lead tetraborate (PbB4O7) [Pmn21] by DFT-r2SCAN (remark: without LO-TO splitting) → highest zone-center phonon 1332 cm⁻¹